trigonal GeSiTe₃ (P3̄1m)
functional: DFT-HSE06
average volume per atom: 30.1 Å³ per atom